DFT results

cubic BAs (-3% [001] uniaxial strain) was studied in PBEsol, where its E_strain equals 9.465 meV per atom and its σ_uniaxial (tensile > 0) equals -7.257 GPa.